First-principles data

C15 Ir<sub>2</sub>Sc, (100) facet, Sc termination above 2 Ir / r2SCAN meta-GGA / WF 3.77 eV
Y6Ni20P13 (space group P-6), (11-20) surface, ending in Y (out of YP) over P (out of YP2), Ni, Ni, P, Ni and 2 Ni / r2SCAN meta-GGA / WF 3.28 eV
Y7Pd2Se2 (space group Imm2), (011) surface, ending in Y over Y and Se / r2SCAN meta-GGA / WF 2.81 eV
Ni<sub>7</sub>Zr<sub>2</sub> (space group No. 12), (110) facet, Ni termination above Zr, Ni and Zr / r2SCAN meta-GGA / WF 4.28 eV
TlZnEr (space group No. 194), (11-21) facet, a half-occupied layer of Er termination above ZnTl / r2SCAN meta-GGA / WF 3.88 eV
GaNiZr (space group No. 189), (10-10) facet, a half-occupied layer of GaNiZr termination above Ga / r2SCAN meta-GGA / WF 4.14 eV
InAgSbS<sub>4</sub> (space group No. 74), (011) facet, Ag termination above 4 S / r2SCAN meta-GGA / WF 5.84 eV
PtY<sub>3</sub> (space group No. 62), (001) facet, Pt termination above Y / r2SCAN meta-GGA / WF 3.35 eV
Ag<sub>2</sub>Ca<sub>6</sub>Sr (space group No. 12), (010) facet, Ca (out of Ag2Ca6Sr) termination above SrCa5Ag2 (out of Ag2Ca6Sr) and Ag2Ca6Sr / r2SCAN meta-GGA / WF 2.72 eV
Ga<sub>2</sub>Pd<sub>2</sub>MgSc (space group No. 164), (10-10) facet, ScMg termination above PdGa / r2SCAN meta-GGA / WF 3.31 eV
Al<sub>3</sub>IrY<sub>10</sub> (space group No. 194), (10-11) facet, Y termination above Y and 2 Al / r2SCAN meta-GGA / WF 3.00 eV
Zn<sub>2</sub>PtMg<sub>3</sub>Y<sub>3</sub> (space group No. 189), (11-20) facet, a half-occupied layer of Mg termination above 2 Y / r2SCAN meta-GGA / WF 2.97 eV
In<sub>2</sub>CuAsS<sub>2</sub> (space group No. 119), (101) facet, Cu termination above S / r2SCAN meta-GGA / WF 4.32 eV
Cr<sub>2</sub>SrAs<sub>2</sub> (space group No. 139), (001) facet, a half-occupied layer of Sr termination above As / r2SCAN meta-GGA / WF 1.86 eV
GaIr<sub>2</sub>BaP (space group No. 107), (103) facet, Ir termination above P / r2SCAN meta-GGA / WF 3.73 eV
La<sub>6</sub>P<sub>5</sub>F (space group No. 12), (001) facet, a half-occupied layer of P<sub>2</sub>F termination above 3 La / r2SCAN+rVV10 / WF 3.92 eV
Ni<sub>13</sub>La<sub>3</sub>B<sub>2</sub> (space group No. 191), (0001) facet, 2 Ni termination above La / r2SCAN meta-GGA / WF 3.40 eV
Heusler InPd<sub>2</sub>Sc, (111) facet, a half-occupied layer of Pd termination above Sc / r2SCAN meta-GGA / WF 3.61 eV
NiFeP<sub>6</sub> (space group No. 12), (100) facet, P termination above 2 P / r2SCAN meta-GGA / WF 5.17 eV
ScZrTi2As2 (space group I4mm), (101) surface, ending in Sc over Ti / r2SCAN meta-GGA / WF 3.68 eV
shandite SnInCo<sub>3</sub>S<sub>2</sub>, (01-12) facet, S termination above 2 Co / r2SCAN meta-GGA / WF 5.28 eV
In<sub>3</sub>La<sub>9</sub>C<sub>2</sub> (space group No. 164), (10-10) facet, a half-occupied layer of LaIn termination above 2 La / r2SCAN meta-GGA / WF 2.85 eV
CoNdGe<sub>3</sub> (space group No. 107), (101) facet, a half-occupied layer of Nd termination above Ge / r2SCAN meta-GGA / WF 3.22 eV
YPtSi (space group Pnma), (101) surface, ending in Y2PtSi over Pt / r2SCAN meta-GGA / WF 2.97 eV
Pt<sub>4</sub>Ni (space group No. 87), (121) facet, Pt4Ni termination above Pt4Ni / r2SCAN meta-GGA / WF 5.46 eV
half-Heusler SnAuY (space group No. 216), (311) facet, a half-occupied layer of Au termination above Sn / r2SCAN meta-GGA / WF 4.11 eV
PtY<sub>2</sub>Si<sub>3</sub> (space group No. 191), (20-21) facet, PtSi<sub>3</sub> termination above 4 Y / r2SCAN meta-GGA / WF 3.88 eV
Mo<sub>3</sub>WNb<sub>4</sub> (space group No. 123), (001) facet, Nb termination above W / r2SCAN meta-GGA / WF 3.88 eV
SrPd2P2 (space group I4/mmm), (101) surface, ending in half a plane of Sr over Pd / r2SCAN meta-GGA / WF 2.16 eV
hcp iron, (0001) facet, Fe termination above Fe / r2SCAN meta-GGA / WF 4.95 eV; vs measured: Fe (Im-3m): work function = 4.81 eV
VCr2Ga (space group Ama2), (011) surface, ending in half a plane of Cr over Cr2Ga / r2SCAN meta-GGA / WF 4.17 eV
Al<sub>8</sub>Mn<sub>4</sub>Y (space group No. 139), (110) facet, a half-occupied layer of Mn termination above 2 Al / r2SCAN meta-GGA / WF 4.35 eV